Formula & Symmetry & Case & Functional & Remark & Result & expt. \\
\hline
Ge1 Na1 P1 & P3m1 & - & DFT-PBEsol & - & hole eff. mass (directional harmonic avg.) 0.458 m0; arithmetic mean of the Voigt and Reuss shear moduli 26.30 GPa; Hill-averaged Young's modulus 65.16 GPa; second-order elastic constant C$_{11}$ 110.0 GPa; second-order elastic constant C$_{12}$ 23.97 GPa & - \\
PtCuAl2 & I4/mmm & - & PET-OMat-S (machine-learned potential) & doubtful: it relaxed to a cell whose proportions differ from the given one's by over 8% & lowest zone-center optical phonon frequency (negative if imaginary) 56.11 cm-1 & - \\
Ni1 Pt3 Si8 & Pm$\bar{3}$m & - & vdW-DF2 & without LO-TO splitting & top zone-centre optical mode 352 cm-1 & - \\
Cd1 Mg2 O3 & P$\bar{6}$m2 & - & MACE-MPA-0 (machine-learned potential) & - & cell volume per atom 13 Å³ per atom & - \\
Al3 As5 B2 & Imm2 & same cell size and shape as Ga$_3$B$_2$As$_5$ & hybrid DFT (HSE06) & - & calculated minimum direct energy gap 1.477 eV & - \\
Si5 Sn1 & Imm2 & - & DFT-PBEsol & doubtful: the gap is so narrow that the bands may be inverted & conduction-band effective mass 0.26 m0 & - \\
La2SbTe & R-3m & - & DFT-PBEsol & - & orientation-averaged ρλ product 20.77 10⁻¹⁶ Ω m²; ρλ figure of merit for basal-plane transport 21.05 10⁻¹⁶ Ω m²; ρ × λ parallel to the c axis 20.24 10⁻¹⁶ Ω m²; ν$_{VRH}$ 0.281; polycrystalline longitudinal sound velocity 3.893 km s⁻¹; polycrystalline shear wave velocity 2.148 km s⁻¹ & - \\
Pd2 Pt1 Ti1 & P4/mmm & same cell size and shape as HfPtPd$_2$ & DFT (r2SCAN) & without LO-TO splitting & top zone-centre optical mode 182 cm-1 & - \\
Au4 In5 Mg3 & P$\bar{4}$3m & - & hybrid DFT (HSE06) & - & density of states within about 0.4 eV of the Fermi energy 0.329 states/eV per atom & - \\
Gd1 Ge2 Mg1 Pt1 & I$\bar{4}$m2 & - & DFT (r2SCAN) & without LO-TO splitting & top zone-centre optical mode 313 cm-1 & - \\
Ti2 W5 & R$\bar{3}$m & - & DFT-PBEsol & - & lowest zone-center optical phonon frequency (negative if imaginary) 127.4 cm-1 & - \\
Pt5 Ta1 & C2/m & under biaxial strain of -1.5% in the (001) plane & EAM (force field) & - & ΔE vs. the undeformed cell 2.764 meV per atom; average of the two in-plane principal stresses (tension taken as positive) -1.908 GPa & - \\
C1 Si7 & R3m & - & DFT (LDA) & - & density of states within about 0.2 eV of the Fermi energy 0.100 states/eV per atom & - \\
Al1 H2 K1 & Cmcm & - & DFT-PBEsol & - & formation enthalpy -0.2 eV per atom & - \\
cadmium silicon phosphide & I$\bar{4}$2d & - & hybrid DFT (HSE06) & - & calculated E$_{gap}$ 2.0 eV & band gap 2.1 eV (chalcopyrite, 300 K) \\
As2 Bi1 La3 & P$\bar{3}$m1 & - & DFT-PBEsol & - & cell volume per atom 31 Å³ per atom & - \\
MoRh6Ga & P4/mmm & - & SevenNet-l3i5 (machine-learned potential) & - & cell volume per atom 14 Å³ per atom & - \\
Ca1 S1 Se2 Sn2 & Amm2 & - & mBEEF & - & formation enthalpy -1.0 eV per atom & - \\
C1 Hf2 N3 Zr2 & P4mm & - & DFT (r2SCAN) & - & cell volume per atom 12 Å³ per atom & - \\
In1 Mg1 Pt2 & P4/mmm & - & hybrid DFT (HSE06) & - & density of states within about 0.2 eV of the Fermi energy 0.224 states/eV per atom; second-order elastic constant C$_{11}$ 158.2 GPa; second-order elastic constant C$_{12}$ 163.3 GPa; second-order elastic constant C$_{13}$ 98.65 GPa; second-order elastic constant C$_{33}$ 272.4 GPa; second-order elastic constant C$_{44}$ 69.16 GPa & - \\
Mo1 Ni1 Si2 & P4/nmm & - & PET-OMat-S (machine-learned potential) & without LO-TO splitting & top zone-centre optical mode 426 cm-1 & - \\
As1 Mo1 P1 & C2/m & - & DFT-PBEsol & - & density of states within about 0.2 eV of the Fermi energy 0.354 states/eV per atom; arithmetic mean of the Voigt and Reuss shear moduli 100.5 GPa; Hill-averaged Young's modulus 251.6 GPa; ν$_{VRH}$ 0.251; polycrystalline longitudinal sound velocity 6.495 km s⁻¹; polycrystalline shear wave velocity 3.744 km s⁻¹ & - \\
Cd3 Pb1 S1 Te3 & P3m1 & - & BEEF-vdW & - & formation enthalpy -0.4 eV per atom & - \\
Al2 As1 B2 P3 & P3m1 & - & HISS & - & cell volume per atom 16 Å³ per atom & - \\
InGa3Te2S2 & P3m1 & - & DFT (LDA) & without LO-TO splitting & top zone-centre optical mode 301 cm-1 & - \\
Al1 Mn1 Mo1 & I4mm & - & HISS & - & lowest zone-center optical phonon frequency (negative if imaginary) 258.5 cm-1 & - \\
ZrReSn2S8 & C2/m & - & DFT (r2SCAN) & - & cell volume per atom 23 Å³ per atom & - \\
Ba1 Mg1 Si3 & I$\bar{4}$m2 & - & PET-OMAD-S (machine-learned potential) & doubtful: it relaxed to a cell whose proportions differ from the given one's by over 8% & arithmetic mean of the Voigt and Reuss shear moduli 19.64 GPa; Hill-averaged Young's modulus 52.48 GPa; second-order elastic constant C$_{11}$ 85.84 GPa; second-order elastic constant C$_{12}$ 32.90 GPa; second-order elastic constant C$_{13}$ 42.66 GPa; second-order elastic constant C$_{33}$ 71.41 GPa & - \\
Al2 Li2 S3 Se1 & C2 & - & DFT (r2SCAN) & - & length of lattice vector a 11.73 Å; cell length b 5.616 Å; c 5.678 Å; ρ$_{calc}$ 2.448 g/cm3; mean NN distance 2.321 Å; lattice parameter β (conventional cell) 118.2 degrees & - \\
Ge1 Pt2 Si1 Ti2 & R3m & under biaxial strain of -1% in the (0001) plane & DFT-PBEsol & doubtful & static relative permittivity 23 & - \\
Ga4PAs2Sb & R3m & - & hybrid DFT (HSE06) & - & calculated minimum direct energy gap 0.368 eV & - \\
Ca3Cd2P4 & C2/m & - & hybrid DFT (HSE06) & - & lowest zone-center optical phonon frequency (negative if imaginary) 65.27 cm-1 & - \\